Computed values

compound, method, remark, segregation energy referenced to the solute's lowest-energy site in bulk Ti (negative values favor segregation) [eV]
H diffusing along the (11-21)[1-100] STGB of hcp Ti, DFT (r2SCAN), this method missed its lab check, 0.03